Computed values

We ran r²SCAN on rhombohedral HgPbO₂ (space group No. 166) and found that its high-frequency dielectric constant is 5.49, its minimum optical phonon frequency at q = 0 is 34 1/cm, its highest phonon frequency at Γ with the non-analytical term correction is 689 1/cm and its mean infrared-active phonon frequency is 38 1/cm.